Simulation summary

The band of the antisymmetric C-H stretch of CH3 bonded to N (the higher in wavenumber of 2 such; 2 modes per cell) at the reacting site after the step O-H* + Hf(NEtMe)4 → O-Hf(NEtMe)3* + HNEtMe on Si(100)-(2×1) surface made up of H–Si–Si–OH dimers with all OH groups on one side of the row (1.2 nm² cell) was studied in r2SCAN+rVV10 (remark: the product may have lower forms), where its intensity-weighted mean harmonic frequency equals 3053 cm^-1, its band position with Morse anharmonic correction equals 2917 cm^-1 and its harmonic wavenumber after deuteration (H → D) equals 2261 cm^-1.
An O atom (neighbours Ga at 1.83 Å (which has 4 O), Ga at 1.84 Å (4 O), Zn at 2.03 Å (4 O)) in low-density amorphous InGaZnO4 (4.75 g/cm³) (defect-free, quenched sample 2, 1 eV broadening, energy scale calibrated to ZnO's measured peak) was studied in r2SCAN with a full core hole (remark: not checked against measurements; a learned potential made the glass), where its O K-edge XANES peak cross-section (only peak) equals 1.33 Mb.
the reaction CO* → C* + O* on Rh(211) precovered with 7.5 O per nm² (1.07 nm² cell) was studied in harmonic transition-state theory on RPBE//rev-vdW-DF2 (remark: the layer rearranges into a higher form than its reference, and a lower one may exist; the barrier may be too low, as DFT didn't follow the whole path), where its log10 of the forward rate constant in s⁻¹ at 200 °C equals -21.7, its log10 of the forward rate constant in s⁻¹ at 300 °C equals -15.9, its log10 of the forward rate constant in s⁻¹ at 400 °C equals -11.8, its log10 of the reverse rate coefficient in s⁻¹ per surface site at 300 °C, for unit coverages of the reacting species equals -1.5 and its log10 of the reactive sticking coefficient at 300 °C, neglecting site blocking by the layer equals -21.7.
Within hybrid DFT (HSE06), a near-interface dangling-bond defect on a Si atom bonded to three O atoms, in SiO2 on (110) silicon (model 2) (3.5 Å into the amorphous SiO2 from interface 1) (remark: one site in one model) is found to have a total spin magnetization in charge state 0 of 1 μB, a nearest-neighbor distance of the Si atom, to O, charge state 0 of 1.63 angstrom, an atomic charge of Si in the intrinsic atomic orbital basis, charge state 0 of 1.39 e and a largest atomic Hirshfeld spin population, on Si, charge state 0 of 0.65 μB.